ordered MoSe0.5Te1.5 (space group P2_1/m), arsenic-on-tellurium substitution (site 1 of 3), As doping level: 16.7% | rev-vdW-DF2 | computed energy separation between the highest filled and lowest empty states: 0.000 eV
WS2 (tungsten disulfide), neutral sulfur-site vacancy in a sheet, supercell of 36 atoms | PBEsol | E_vac − E_VBM: 5.8 eV
CuO (cupric oxide) (space group P4_2/mmc) | PBE | electronic density of states near the Fermi level (within about 0.4 eV): 0.559 states/eV per atom
MoRe (space group R-3m) | PBE | lattice constant a: 2.794 Å | cell parameter along the c axis: 13.72 Å | ρ: 15.16 g/cm3 | average nearest-neighbor distance: 2.794 Å | minimum distance between any two atoms: 2.794 Å
SrCa3 (space group Pm-3m) | LDA | bulk modulus B0: 23 GPa
Hg3Li (0001) surface (space group P6_3/mmc), thickness t = 7.2 Å | SevenNet-0 (machine-learned potential) | E_surf: 0.2 J m⁻²
monoclinic cobalt monogermanide | PBE (remark: doubtful: it includes the strain energy of another functional's geometry) | formation enthalpy: -0.1 eV atom⁻¹
ordered AlP0.2As0.8 (space group R3m), neutral arsenic-on-aluminum antisite defect (site 2 of 5), supercell of 40 atoms | LDA | net spin magnetisation per cell: 0.003 μB | maximum site-projected spin moment: 0.000 μB
KAuF4 (potassium tetrafluoroaurate) (space group I4/mcm), neutral fluorine self-interstitial, supercell of 24 atoms | r2SCAN+rVV10 | net spin magnetisation per cell: 1 μB | maximum site-projected spin moment: 0.416 μB
ScAgS2 (11-20) surface (space group R3m), thickness t = 7.4 Å | RPBE (remark: doubtful: it includes the strain energy of another functional's geometry) | E_surf: 0.3 J m⁻²
VIr3 (100) surface (space group I4/mmm), thickness t = 3.8 Å | r²SCAN (remark: doubtful: it includes the strain energy of another functional's geometry) | E_surf: 3.2 J m⁻²
NaLiS3 (space group Cmc2_1) | PBEsol (remark: doubtful) | CBM effective mass: 0.41 mₑ
CsKO (110) surface (space group F-43m), thickness t = 9.3 Å | MACE-MPA-0 (machine-learned potential) | E_surf: 0.1 J m⁻²
ordered NbAs0.5P0.5 (010) surface (space group Imm2), thickness t = 5.1 Å | PBE | E_surf: 2.5 J m⁻²
4H-germanium (0001) surface, H-passivated thin film, t = 6.6 Å | PBE (remark: doubtful: it includes the strain energy of another functional's geometry) | surface energy γ relative to the bulk crystal and gas-phase H2: 0.233 J m⁻²
Al2PAs (space group R3m), (11-20) surface, 3.9 Å film | r2SCAN+D4 | electron affinity (EA): 3.7 eV